Compound	Space group	Method	Remark	Formation energy [eV per atom]
Na3WO3F3	R3	LDA	-	-2.71
BaSnF6	Cmme	PBEsol	-	-3.04
TiMo3N4	P-6m2	r²SCAN	-	-0.81
LiAl2	Fm-3m	LAK	doubtful: it includes the strain energy of another functional's geometry	0.26
Ba2CdWO6	I4/m	LDA	-	-2.73
Ga2AlN2As	Cm	PBEsol	-	-0.49
InGa2AlP4	Pm	PBEsol	-	-0.38
RhPt2Ge2	P-3m1	r²SCAN	-	-0.30